Computed values

- W3MnCo4B4 (Pm), double counting: fixed, bands: r2scan, kelvin: 600: r2SCAN+DMFT at 600 K with a fixed double counting, paramagnetic paramagnetic DMFT band gap 0.0 eV, long-lived local magnetic moment (DMFT) 1.24 μ_B, DMFT instantaneous local magnetic moment 2.27 μ_B
- Cr3Ru13Si16 (R3), double counting: fixed, bands: pbesol, kelvin: 600: PBEsol+DMFT at 600 K with a fixed double counting, paramagnetic paramagnetic DMFT band gap 0.0 eV, long-lived local magnetic moment (DMFT) 1.64 μ_B, DMFT instantaneous local magnetic moment 2.43 μ_B
- Ni2Pd3B (P4332), double counting: fixed, bands: pbesol, kelvin: 600: PBEsol+DMFT at 600 K with a fixed double counting, paramagnetic paramagnetic DMFT band gap 0.0 eV, mass enhancement m*/m from DFT+DMFT 2.80, Sommerfeld coefficient γ per formula unit from DMFT 51.9 mJ/(mol K²), DMFT long-time local moment along one axis in the paramagnetic state, maximum over sites 0.60 μ_B, largest unscreened (instantaneous) local moment along one axis within DMFT 1.05 μ_B
- ScZrMn$_{3}$Co intermetallic (P6$_{3}$mc, hexagonal): PBEsol+DMFT at 600 K with a fixed double counting, paramagnetic paramagnetic DMFT band gap 0.0 eV, mass enhancement m*/m from DFT+DMFT 2.92, Sommerfeld coefficient γ per formula unit from DMFT 56.5 mJ/(mol K²), DMFT instantaneous local magnetic moment 2.67 μ_B, long-lived local magnetic moment (DMFT) 1.80 μ_B
- Co$_{2}$RhZn$_{2}$ intermetallic (I4/mmm, tetragonal), double counting: fixed, bands: r2scan, kelvin: 600: r2SCAN+DMFT at 600 K with a fixed double counting, paramagnetic paramagnetic DMFT band gap 0.0 eV, DMFT long-time local moment along one axis in the paramagnetic state, maximum over sites 0.72 μ_B, largest unscreened (instantaneous) local moment along one axis within DMFT 1.51 μ_B
- Ti3Nb5S12 (P321), double counting: fixed, bands: pbesol, kelvin: 600: PBEsol+DMFT at 600 K with a fixed double counting, paramagnetic paramagnetic DMFT band gap 0.0 eV, mass enhancement m*/m from DFT+DMFT 2.41, Sommerfeld coefficient γ per formula unit from DMFT 136.1 mJ/(mol K²), DMFT long-time local moment along one axis in the paramagnetic state, maximum over sites 0.79 μ_B, largest unscreened (instantaneous) local moment along one axis within DMFT 1.67 μ_B
- Co$_{2}$Pd$_{5}$PbSeS (I4mm, tetragonal), double counting: fixed, bands: pbesol, kelvin: 600: PBEsol+DMFT at 600 K with a fixed double counting, paramagnetic paramagnetic DMFT band gap 0.0 eV, mass enhancement m*/m from DFT+DMFT 1.68, Sommerfeld coefficient γ per formula unit from DMFT 37.1 mJ/(mol K²), DMFT long-time local moment along one axis in the paramagnetic state, maximum over sites 0.57 μ_B, largest unscreened (instantaneous) local moment along one axis within DMFT 1.54 μ_B
- ZrNbMn2B8 (P2/m), double counting: fixed, bands: r2scan, kelvin: 600: r2SCAN+DMFT at 600 K with a fixed double counting, paramagnetic paramagnetic DMFT band gap 0.0 eV, mass enhancement m*/m from DFT+DMFT 1.29, Sommerfeld coefficient γ per formula unit from DMFT 16.3 mJ/(mol K²), long-lived local magnetic moment (DMFT) 0.33 μ_B, largest unscreened (instantaneous) local moment along one axis within DMFT 1.87 μ_B
- LiNiN (lithium nickel nitride) (P$\bar{6}$m2, hexagonal), double counting: fixed, bands: pbesol, kelvin: 600: PBEsol+DMFT at 600 K with a fixed double counting, paramagnetic paramagnetic DMFT band gap 0.0 eV, mass enhancement m*/m from DFT+DMFT 1.42, Sommerfeld coefficient γ per formula unit from DMFT 6.5 mJ/(mol K²), DMFT long-time local moment along one axis in the paramagnetic state, maximum over sites 0.20 μ_B, largest unscreened (instantaneous) local moment along one axis within DMFT 1.16 μ_B
- Mn$_{2}$Al$_{2}$Sn$_{3}$Si$_{2}$ (manganese aluminum tin silicide) (Immm, orthorhombic), double counting: fixed, bands: pbesol, kelvin: 600: PBEsol+DMFT at 600 K with a fixed double counting, paramagnetic paramagnetic DMFT band gap 0.0 eV, mass enhancement m*/m from DFT+DMFT 1.15, Sommerfeld coefficient γ per formula unit from DMFT 10.3 mJ/(mol K²), long-lived local magnetic moment (DMFT) 0.17 μ_B, largest unscreened (instantaneous) local moment along one axis within DMFT 1.79 μ_B
- NiPtCu intermetallic (I4mm, tetragonal), double counting: fixed, bands: r2scan, kelvin: 600: r2SCAN+DMFT at 600 K with a fixed double counting, paramagnetic paramagnetic DMFT band gap 0.0 eV, DMFT long-time local moment along one axis in the paramagnetic state, maximum over sites 0.32 μ_B, largest unscreened (instantaneous) local moment along one axis within DMFT 1.01 μ_B
- ZrNbCo$_{4}$Sn$_{2}$ intermetallic (P4/mmm, tetragonal), double counting: fixed, bands: r2scan, kelvin: 600: r2SCAN+DMFT at 600 K with a fixed double counting, paramagnetic paramagnetic DMFT band gap 0.0 eV, DMFT long-time local moment along one axis in the paramagnetic state, maximum over sites 0.50 μ_B, largest unscreened (instantaneous) local moment along one axis within DMFT 1.66 μ_B
- RuO$_{2}$ (ruthenium dioxide) (P4$_{2}$/mnm, tetragonal), double counting: following, bands: r2scan, kelvin: 600: r2SCAN+DMFT at 600 K, paramagnetic paramagnetic DMFT band gap 0.0 eV [expt.: RuO2 (rutile, P42/mnm): band gap 0 eV (metallic, no gap)]
- RuOs$_{2}$O$_{6}$ (ruthenium osmium oxide) (P4$_{2}$/mnm, tetragonal), double counting: fixed, bands: pbesol, kelvin: 600: PBEsol+DMFT at 600 K with a fixed double counting, paramagnetic paramagnetic DMFT band gap 0.0 eV, mass enhancement m*/m from DFT+DMFT 1.08, Sommerfeld coefficient γ per formula unit from DMFT 16.6 mJ/(mol K²), DMFT long-time local moment along one axis in the paramagnetic state, maximum over sites 0.27 μ_B, largest unscreened (instantaneous) local moment along one axis within DMFT 1.44 μ_B
- Co3Pd4Be5 (P4/mmm), double counting: fixed, bands: r2scan, kelvin: 600: r2SCAN+DMFT at 600 K with a fixed double counting, paramagnetic paramagnetic DMFT band gap 0.0 eV, DMFT long-time local moment along one axis in the paramagnetic state, maximum over sites 1.01 μ_B
- LaTi15O24 (R-3), u: 5.7, double counting: following, bands: pbesol, kelvin: 600: PBEsol+DMFT at 600 K with U = 5.7 eV, paramagnetic paramagnetic DMFT band gap 0.7 eV, DMFT long-time local moment along one axis in the paramagnetic state, maximum over sites 0.96 μ_B, largest unscreened (instantaneous) local moment along one axis within DMFT 1.33 μ_B
- Sr$_{3}$NiPd$_{8}$ intermetallic (P$\bar{6}$m2, hexagonal), double counting: fixed, bands: r2scan, kelvin: 600: r2SCAN+DMFT at 600 K with a fixed double counting, paramagnetic paramagnetic DMFT band gap 0.0 eV, DMFT long-time local moment along one axis in the paramagnetic state, maximum over sites 0.88 μ_B, largest unscreened (instantaneous) local moment along one axis within DMFT 1.04 μ_B
- NbMnSi (Pnma): PBEsol+DMFT at 600 K with a fixed double counting, paramagnetic paramagnetic DMFT band gap 0.0 eV, largest unscreened (instantaneous) local moment along one axis within DMFT 2.55 μ_B, DMFT long-time local moment along one axis in the paramagnetic state, maximum over sites 1.83 μ_B
- Co$_{4}$Ni$_{7}$Zn intermetallic (P4/mmm, tetragonal), u: 6.3, j: 0.84, double counting: fixed, kelvin: 600: PBEsol+DMFT at 600 K with U = 6.3 eV, J = 0.84 eV and a fixed double counting, paramagnetic paramagnetic DMFT band gap 0.0 eV, mass enhancement m*/m from DFT+DMFT 2.10, Sommerfeld coefficient γ per formula unit from DMFT 184.1 mJ/(mol K²), DMFT long-time local moment along one axis in the paramagnetic state, maximum over sites 1.00 μ_B, largest unscreened (instantaneous) local moment along one axis within DMFT 1.67 μ_B
- CaLaNi4Pt6 (P6/mmm), double counting: fixed, kelvin: 600: PBEsol+DMFT at 600 K with a fixed double counting, paramagnetic paramagnetic DMFT band gap 0.0 eV, mass enhancement m*/m from DFT+DMFT 1.40, Sommerfeld coefficient γ per formula unit from DMFT 34.0 mJ/(mol K²), DMFT long-time local moment along one axis in the paramagnetic state, maximum over sites 0.20 μ_B, largest unscreened (instantaneous) local moment along one axis within DMFT 1.04 μ_B
- LaNi$_{8}$ intermetallic (R$\bar{3}$m, rhombohedral), u: 4.0, double counting: fixed, bands: r2scan, kelvin: 600: r2SCAN+DMFT at 600 K with U = 4 eV and a fixed double counting, paramagnetic paramagnetic DMFT band gap 0.0 eV, mass enhancement m*/m from DFT+DMFT 1.31, Sommerfeld coefficient γ per formula unit from DMFT 45.4 mJ/(mol K²), DMFT long-time local moment along one axis in the paramagnetic state, maximum over sites 0.42 μ_B, largest unscreened (instantaneous) local moment along one axis within DMFT 1.05 μ_B
- Ca3TiN3 (Cmcm): PBEsol+DMFT at 600 K with a fixed double counting, paramagnetic paramagnetic DMFT band gap 0.0 eV, mass enhancement m*/m from DFT+DMFT 1.41, Sommerfeld coefficient γ per formula unit from DMFT 4.6 mJ/(mol K²), largest unscreened (instantaneous) local moment along one axis within DMFT 1.49 μ_B, DMFT long-time local moment along one axis in the paramagnetic state, maximum over sites 0.27 μ_B
- MnFe$_{2}$CoBe$_{8}$ intermetallic (P$\bar{4}$m2, tetragonal), double counting: fixed, bands: r2scan, kelvin: 600: r2SCAN+DMFT at 600 K with a fixed double counting, paramagnetic paramagnetic DMFT band gap 0.0 eV, DMFT long-time local moment along one axis in the paramagnetic state, maximum over sites 1.50 μ_B, largest unscreened (instantaneous) local moment along one axis within DMFT 2.35 μ_B
- NiAs-type chromium(II) selenide, double counting: following, bands: pbesol, kelvin: 600: PBEsol+DMFT at 600 K, paramagnetic paramagnetic DMFT band gap 0.0 eV, DMFT long-time local moment along one axis in the paramagnetic state, maximum over sites 3.99 μ_B, largest unscreened (instantaneous) local moment along one axis within DMFT 4.11 μ_B